Simulation summary

When Zn_Al (3-fold site) in LaRhAl5 (space group P4/mmm) (1 in 20) is calculated with r²SCAN, the lattice constant a is 4.362 angstrom, the c is 7.115 angstrom, the average nearest-neighbor distance at the 3-coordinate dopant site is 2.629 angstrom and the relative change in mean atomic volume is 0.139 %.
We ran r²SCAN on SrPtAl3 (space group Fmm2) and found that its lattice constant a is 6.174 angstrom, its unit cell dimension b is 6.175 angstrom, its c is 10.90 angstrom, its mass per unit volume is 5.813 g/cc, its mean nearest-neighbour distance is 2.668 angstrom and its mean separation ⟨d⟩ between strontium and its 16 closest neighbors is 3.413 angstrom.
We ran GGA-PBEsol on P_N in rocksalt CeN (25% P) and found that its lattice constant a is 5.200 angstrom, its average nearest-neighbor distance at the 6-coordinate dopant site is 2.600 angstrom and its relative change in mean atomic volume is 13.25 %.
We ran r²SCAN on O substituting for B in tetragonal Fe2B (space group I4/mcm) (12.5% O) and found that its lattice constant a is 5.093 angstrom, its c is 4.321 angstrom, its average nearest-neighbor distance at the 10-coordinate dopant site is 2.247 angstrom and its relative change in mean atomic volume is 2.161 %.
When Si_Cu in chalcopyrite CuInTe2 (1 in 8) is calculated with r²SCAN, the lattice constant a is 6.294 angstrom, the c is 12.65 angstrom, the average nearest-neighbor distance at the 4-coordinate dopant site is 2.848 angstrom and the relative change in mean atomic volume is 3.271 %.
We ran r²SCAN on Bi_Te (next to 1 Hg and 3 Zn) in ordered Hg0.25Zn0.75Se0.25Te0.75 (space group P3m1) (1 in 12) and found that its lattice constant a is 4.299 angstrom, its c is 14.36 angstrom, its average nearest-neighbor distance at the 4-coordinate dopant site is 2.671 angstrom and its relative change in mean atomic volume is 0.030 %.
When Y_Mg in MgB4 (space group Pnma) (1 in 8) is calculated with r²SCAN, the lattice constant a is 5.404 angstrom, the unit cell dimension b is 4.388 angstrom, the c is 7.598 angstrom, the average nearest-neighbor distance at the 5-coordinate dopant site is 2.562 angstrom and the relative change in mean atomic volume is 1.417 %.
We ran r²SCAN on Ti2VPtN (space group Cmmm) and found that its lattice constant a is 5.834 angstrom, its unit cell dimension b is 5.836 angstrom, its c is 3.843 angstrom, its mass per unit volume is 9.029 g/cc, its mean nearest-neighbour distance is 2.158 angstrom and its mean separation ⟨d⟩ between vanadium and its 2 closest neighbors is 1.922 angstrom.